DFT results

According to RPBE, BaSrTi2O6 (R3m) (remark: doubtful: it includes the strain energy of another functional's geometry) has an alloy formation enthalpy from the R3m parent compounds BaTiO3 and SrTiO3 of 8.365 meV per atom.